With r²SCAN with the gap of HSE06, with independent particles, we obtain for GaAl6Sb7 [P63] a maximum principal index of refraction at λ = 1310 nm of 3.32.